Calculated properties

AlB2-type chromium diboride, Cr-site Zr, site fraction 1/8 by AM05 -> DOS within ~0.4 eV of EF 0.639 states/eV per atom, spin polarization around the Fermi energy 37.01 %, total magnetic moment per cell 8.837 μB, maximum spin magnetic moment on a single atom 1.362 μB
Cu3Au-type TiPt3, Ti-site Gd, site fraction 1/8 by LDA+U -> DOS within ~0.4 eV of EF 0.564 states/eV per atom, spin polarization around the Fermi energy 0.24 %, total magnetic moment per cell 7.014 μB, maximum spin magnetic moment on a single atom 6.889 μB
tetragonal Sr2AgGa3Ge4 in P-4m2, neutral Ga self-interstitial, 30-atom supercell by LDA -> DOS within ~0.4 eV of EF 0.306 states/eV per atom
trigonal Zr6AuBi2 in P31m, Zr-site Sc (11-fold site), site fraction 1/18 by WC -> DOS within ~0.4 eV of EF 0.808 states/eV per atom
monoclinic SnSi3C2Ge2 in Pm, Sn-site Bi (site 1 of 2), site fraction 1/4 by BEEF-vdW -> DOS within ~0.4 eV of EF 0.140 states/eV per atom
monoclinic Ba4PoI4 in C2/m, I-site Te (5-fold site), site fraction 1/12 by mBEEF -> DOS within ~0.4 eV of EF 0.442 states/eV per atom
monoclinic SrPtGa3 in C2/c, Ga-site Si (5-fold site), site fraction 1/18 by HSE12 -> DOS within ~0.4 eV of EF 0.239 states/eV per atom
cubic Sc6Si2C in Fm-3m, Sc-site W, site fraction 1/24 by PBEsol -> DOS within ~0.4 eV of EF 0.863 states/eV per atom